PdAl (P213), 0.2 atomic percent excess palladium
functional: r2SCAN + dilute-defect thermodynamics
remark: this method missed its lab check on diffusion in compounds
effective activation energy at 300 °C of diffusion by the Pd interstitial, formation plus migration: 3.32 eV